Calculations on the complex formed by aluminum incorporated on the silicon sublattice and tin incorporated on the silicon sublattice in alpha-quartz silicon(IV) oxide (charge 0, C1 symmetry, local vibrational mode: the only one, mostly of atoms other than the defect's Al, in a phonon gap) with HSE06 at r2SCAN's lattice (remark: its lab check passed, but had no case like this) yield an ω_harm of 1062 1/cm.